DFT results

monoclinic Fe3Ni7 [C2/m] was studied in DFT (PBEsol), where its softest optical mode frequency at q = 0 (negative if unstable) equals 133.6 cm^-1.
Within r2SCAN+rVV10, orthorhombic germanium monoxide [Pnma] is found to have a calculated band gap E_g of 1.41 eV.
CsNaCd2P2 [P4mm] was studied in DFT (PBEsol), where its bulk modulus equals 26 GPa.
Within DFT (PBEsol), α-B [R-3m] is found to have a calculated band gap E_g of 1.33 eV. Experimentally, B (phase not stated) has a band gap of 1.55 eV (298 K).